DFT results

DFT (PBEsol) predicts that SrPdInGa3 in Cmcm has a bulk modulus K of 62 GPa.
DFT (PBEsol) gives Ti3CN2 in No. 129 a bulk modulus K of 290 GPa.
DFT (r2SCAN) predicts that LuScNi2Ga4 in Amm2 has a bulk modulus K of 115 GPa.
PET-OMAD-S (machine-learned potential) gives ordered AlP0.5As0.5 in No. 166 a bulk modulus K of 94 GPa.
SevenNet-l3i5 (machine-learned potential) gives KNa3Ag2SbBi in No. 6 a bulk modulus K of 22 GPa.
DFT (PBEsol) predicts that Zr6AlO in R-3 has a bulk modulus K of 116 GPa.
DFT (PBEsol) gives Au2SeCl2 in No. 2 a bulk modulus K of 17 GPa.
rev-vdW-DF2 gives Ge4Te3Se in Pm-3m a bulk modulus K of 52 GPa.
DFT (PBEsol) gives CaNiSi2 in No. 63 a bulk modulus K of 103 GPa.
DFT (PBEsol) gives Ba2SnPbRh2Ge4 in Amm2 a bulk modulus K of 81 GPa.
DFT (PBEsol) gives BaZnIn in No. 12 a bulk modulus K of 31 GPa.
DFT (PBEsol) predicts that Ba2Cu2Cd2S5 in No. 12 has a bulk modulus K of 48 GPa.
DFT (r2SCAN) predicts that Hf2AgPdCu2 in No. 139 has a bulk modulus K of 152 GPa.
EAM (force field) gives Ta2WMo8 in No. 12 a bulk modulus K of 262 GPa.
PET-OMat-S (machine-learned potential) gives NbV2Cr in No. 12 a bulk modulus K of 185 GPa.
DFT (PBEsol) gives Ba3SrS2H4 in No. 8 a bulk modulus K of 39 GPa.